First-principles data

SnIn3Ir in C2/m was studied in r²SCAN, where its colour CIELAB (L*) equals 80, its colour CIELAB (a*) equals 0.00, its colour CIELAB (b*) equals 1 and its colour CIELAB (C*) equals 1.

FeICl5 in C2/c was studied in HSE06, where its calculated band gap equals 0.88 eV.

Within r2SCAN+rVV10, PdKSb2 in R3m is found to have a mean Bader basin volume (K) of 23.6 Å³, a mean Bader basin volume (Pd) of 21.4 Å³ and a mean Bader basin volume (Sb) of 34.7 Å³.

Co2Fe in Cmmm was studied in r²SCAN, where its site moments (Fe) equals 2.95 μB.

Within r²SCAN, NpTl4O5 in I4/m is found to have a distance to the next valence band of its spin of 0.13 eV.

Sn3Co2 in R-3c was studied in r²SCAN, where its sizes of spin moments (with spin-orbit coupling, Co) equals 0.86 μB and its net spin moment (with spin-orbit coupling) equals 1.49 μB per formula unit.

MnTiHf in Amm2 was studied in r²SCAN, where its calculated band gap with spin-orbit coupling equals 0.00 eV.

Within r²SCAN, the 193Ir Mössbauer spectrum of La2IrCu3Sn4 in P-4m2 is found to have an isomer shift against Ir metal (Ir) of -0.27 mm/s.

Within r²SCAN, YbCuBi in P63mc is found to have a mean interband ε2 from 800 to 2500 nm of 16.

vacancy-ordered double perovskite TiK2Cl6 was studied in r2SCAN+rVV10, where its energy of formation equals -2.15 eV per atom. As measured, TiK2Cl6 (Fm-3m) has a formation enthalpy of -1747 kJ/mol.

Al7Ag2La3 in R-3m was studied in r²SCAN, where its permittivity at 633 nm (ε1) equals -2.9 and its permittivity at 633 nm (ε2) equals 33.

Na4Cu(P3O9)2·4H2O in P-1 was studied in r2SCAN shifted to the HSE06 gap, where its refractive index at long wavelengths equals 1.50, its electronic permittivity equals 2.24, its refractive index at 589 nm equals 1.50, its birefringence at long wavelengths equals 0.026, its birefringence at 589 nm equals 0.027 and its Abbe number equals 98.

CoNa2Cl6 in P2_1/c was studied in r2SCAN+U, where its quadrupole coupling size (Co) equals 126 MHz and its highest NQR line (Co) equals 26.4 MHz.

Ti2CrNiIr2Al2 in P-4m2 was studied in r2SCAN+SOC, where its magnetic anisotropy constant equals -0.93 MJ/m³, its magnetic anisotropy energy equals -0.32 meV per magnetic atom and its spin magnetisation equals 0.10 T.

Within r²SCAN, AlCaSr2 in P4mm is found to have a shear modulus of 15.5 GPa, a Young's modulus of 37.0 GPa, a Poisson ratio of 0.19, a density of 2.53 g/cm³, a hydrostatic bulk modulus of 19.8 GPa and a universal anisotropy index of 0.05.

Mo2AgRb3O8 in P-3m1 was studied in r²SCAN, where its electron density of states mass equals 13 m_e, its effective density of conduction states at 300 K equals 1.2e+21 per cm³, its distance to the next conduction band equals 0.00 eV, its hole mass equals 24 m_e, its hole density of states mass equals 19 m_e and its effective density of valence states at 300 K equals 2.1e+21 per cm³.